Calculated properties

Task: estimate the r2SCAN+rVV10 result for Mn_Nb in hexagonal NbAu2 in P6/mmm (1 in 9) (remark: doubtful).
Answer: total magnetization of the cell 4.372 μ_B